Task: estimate the optB88-vdW result for Nb1 Ni3 Si4 (#146).
Answer: density of states within about 0.2 eV of the Fermi level 0.501 states/eV per atom

Q: What does DFT-LDA give for Heusler NbRu<sub>2</sub>Al (+1.6% uniaxial strain along [001])?
A: The density of states within about 0.2 eV of the Fermi level is 0.087 states/eV per atom, the energy relative to the unstrained cell is 3.786 meV/atom and the uniaxial stress, positive in tension is 5.343 GPa.

Q: What does HSE give for Au4 In1 Sn1 (#65)?
A: The density of states within about 0.2 eV of the Fermi level is 0.274 states/eV per atom.

Q: What does r²SCAN give for Au1 Ir1 Pt1 Ti1 (#47) (on the lattice of TiIrPtNi)?
A: The density of states within about 0.2 eV of the Fermi level is 0.322 states/eV per atom and the mean Fermi velocity is 3.435 10⁵ m/s.